Computed values

Task: estimate the optB88-vdW result for the (010) surface of ordered Hf₀.₈Zr₀.₂N [Immm] (d_slab = 9.0 Å) (remark: doubtful: it includes the strain energy of another functional's geometry).
Answer: surface energy per unit area 1.9 J/m2

Task: estimate the LDA result for the (11-20) surface of AlIn₂PSb₂ [P3m1] (d_slab = 4.4 Å).
Answer: E_vac − E_CBM 3.9 eV

Task: estimate the revPBE+D3(BJ) result for the (0001) surface of beta-germanium nitride [P6₃/m] (d_slab = 7.7 Å).
Answer: E_vac − E_CBM 5.0 eV

Q: What does r2SCAN give for Pb₂W [P6₂22] (remark: doubtful: it includes the strain energy of another functional's geometry)?
A: The formation energy from the elements is 1.1 eV atom⁻¹.

Task: estimate the HSEsol result for a sheet of Sb4SeTe5 [P2/m] (3 layers).
Answer: theoretical direct gap E_g,dir 0.524 eV

Task: estimate the PBEsol result for a P atom occupying an O lattice site (PO) (next to 3 Cd and 1 Zn) in ordered Mg₀.₂₅Cd₀.₂₅Zn₀.₅O [R3m] (6.25% P-doped).
Answer: a-axis length 3.293 Å, cell length c 33.70 Å, mean dopant–neighbour distance over the 4 closest atoms 2.361 Å and volumetric strain based on volume per atom 2.690 %

Q: What does PBE give for the (11-20) surface of In3P2Sb [P3m1] (8.7 Å film)?
A: The IP is 4.9 eV.

Q: What does PBEsol give for AgAl₂Co [P4/mmm] (biaxially strained by -2.4% in the ordered crystal's own (001) plane)?
A: The a-axis length is 2.786 Å and the cell length c is 6.953 Å.

Q: What does r2SCAN give for strontium tungstate (SrWO₄) [C2/c]?
A: The theoretical largest gap near E_F is 4.846 eV and the theoretical gap between the highest occupied and lowest unoccupied levels is 4.846 eV.

When CuSbS2 (Pnma) is measured, the ionisation energy is 4.98 eV (thermally treated, after in vacuo surface cleaning, residual Na and oxide, XPS).
Task: estimate the r2SCAN+rVV10 result for the (100) surface of chalcostibite CuSbS2 [Pnma] (12.0 Å film).
Answer: IP 5.1 eV

Task: estimate the PBEsol result for the (100) surface of Ge₂Si₂TaTi [C2] (d_slab = 4.3 Å).
Answer: theoretical band gap E_g 0.0 eV

Q: What does PBEsol give for a neutral As-site vacancy (VAs) (site 6 of 8) in ordered Ga₀.₅Al₀.₅As [Cm] (32-atom simulation cell, with respect to the elemental phases)?
A: The formation energy is 3.3 eV.

Task: estimate the LDA (VWN) result for the (001) surface of manganese sulfide (MnS) [Fm-3m] (d_slab = 7.4 Å) (remark: not the ground state).
Answer: magnetic moment 2.2 μ_B/atom

Q: What does PBEsol give for the (100) surface of titanium orthosilicate (TiSiO₄) [Cmmm] (d_slab = 15.6 Å)?
A: The IP is 7.5 eV.

Q: What does r2SCAN+D3(BJ) give for ordered BiSI₀.₅Cl₀.₅ [Pmn2₁]?
A: The hole effective mass m_h* harmonically averaged over directions is 0.959 m₀ and the formation energy referenced to the Pnma phases of BiSCl and BiSI is 9.476 meV/atom.

Q: What does r2SCAN give for a sheet of Ge2SeS (remark: doubtful: it includes the strain energy of another functional's geometry)?
A: The E_mix (reference: GeSe and GeS sheets of the same type) is 7.442 meV/atom.

Q: What does PBE+D3 give for Al₁₀GaInN₆P₆ [P1] (remark: doubtful: it includes the strain energy of another functional's geometry)?
A: The formation energy referenced to the Cm phases of GaAl₅N₃P₃ and InAl₅N₃P₃ is 2.094 meV/atom.

Task: estimate the PBE result for a neutral W antisite on the Te site (WTe) in a sheet of tungsten ditelluride (WTe₂) (calculated in a cell of 36 atoms).
Answer: net spin magnetisation per cell 2 μ_B and maximum local spin moment 0.980 μ_B

Q: What does PBE give for neutral H in an interstitial position (Hᵢ) in polar orthorhombic zirconia (24-site supercell, μ_O at the O-rich limit) (remark: doubtful: it includes the strain energy of another functional's geometry)?
A: The formation energy is 2.4 eV.

Task: estimate the r2SCAN result for neutral Li in an interstitial position (Liᵢ) in CrO₄W [P-42₁m] (calculated in a cell of 24 atoms) (remark: doubtful: the average over energy may be far from the value at the Fermi level itself, and can even change the other way).
Answer: DOS near E_F (about ±0.4 eV) 0.202 states/eV per atom and spin polarization P close to the Fermi level 33.32 %

Task: estimate the PBE result for the (110) surface of CoNiPt₂ [Pmmm] (d_slab = 6.4 Å) (remark: doubtful: it includes the strain energy of another functional's geometry).
Answer: surface energy per unit area 1.6 J/m2

Q: What does PBE give for the (100) surface of AlNO₄ [I-4] (d_slab = 9.2 Å)?
A: The E_vac − E_CBM is 4.6 eV.

Q: What does r2SCAN+rVV10 give for a neutral Cd-site vacancy (VCd) (next to 4 Au, 4 Cd and 4 Ni) in Au₂Cd₃Ni₃ [Pmmm] (32-atom simulation cell, with respect to the elemental phases) (remark: doubtful: it includes the strain energy of another functional's geometry)?
A: The formation energy is 1.2 eV.

Q: What does PBEsol give for Zr substituting for Ca in LiCaCu4 [Cmmm] (under +0.5% of biaxial strain in the (100) plane ({11-20} on the underlying hexagonal axes), 25% Zr)?
A: The DOS near E_F (about ±0.4 eV) is 0.495 states/eV per atom.

Task: estimate the HSE06@PBE result for the (111) surface of H₆Mg₂Os [Fm-3m] (d_slab = 15.3 Å).
Answer: E_vac − E_CBM 1.4 eV

Q: What does PBEsol give for a neutral Li-site vacancy (VLi) (site 4 of 4) in BrCl₅Li₆ [P2/m] (calculated in a cell of 24 atoms)?
A: The mean outward displacement of first-shell atoms from the defect site is 0.066 Å and the maximum host-atom displacement is 0.212 Å.

Task: estimate the LDA result for the (11-20) surface of ordered FeSe₀.₅Te₀.₅ [P-6m2] (d_slab = 4.0 Å).
Answer: DOS near E_F (about ±0.2 eV) 1.643 states/eV per atom, spin polarization P close to the Fermi level -34.44 % and maximum local spin moment 3.235 μ_B

Task: estimate the revPBE result for a sheet of HfZrSe2Te2 [P2/m] (1 layer).
Answer: theoretical band gap E_g 0.0 eV

Q: What does PBE give for Mo3Al [Immm]?
A: The atomic volume is 16 Å^3/atom.

Q: What does SevenNet-l3i5+D3(BJ) (machine-learned potential) give for La3ScO6 [R3]?
A: The shear modulus (VRH average) is 44.73 GPa, the Young's modulus (Voigt–Reuss–Hill average) is 118.5 GPa, the elastic tensor component C11 is 221.7 GPa, the elastic tensor component C12 is 122.7 GPa, the elastic tensor component C13 is 73.90 GPa and the elastic tensor component C33 is 116.6 GPa.

Q: What does LDA give for a 2D form of alpha-silver(II) fluoride [Pbca] (number of layers: 2)?
A: The DOS near E_F (about ±0.2 eV) is 0.569 states/eV per atom.

Task: estimate the PBE+D3(BJ) result for MoSeTe [P-6m2].
Answer: a-axis length 3.384 Å and cell length c 13.21 Å